According to SevenNet-l3i5 (machine-learned potential), a sheet of Nb2TaMoS4Se4 has a mixing enthalpy ΔH_mix with respect to NbMoS2Se2 and NbTaS2Se2 in the same 2D structure of -3.492 meV atom⁻¹.